- wurtzite GaN, interstitial F atom, charge -1, no free-carrier scattering, 1e20 defects/cm³, averaged over directions: PBEsol (partly with r²SCAN force constants) + T-matrix and Boltzmann transport (remark: the same calculation in r2SCAN missed its lab check on dopants that give free carriers; the defect's scattering is probably a little low) lattice thermal conductivity κ_L at room temperature with the defect modeled as a massless force-constant perturbation 158 W/(m·K)